First-principles data

Compound & Functional & Remark & Activation energy (E$_{a}$) relative to the adsorbed reactant state [eV] \\
\hline
transfer of one chlorine atom from adsorbed Mo(NH)Cl$_{3}$ to the Mo/N-terminated β-Mo$_{2}$N(001) surface to leave adsorbed Mo(NH)Cl$_{2}$ & RPBE//rev-vdW-DF2 & the program warned about an electronic state & 0.46 \\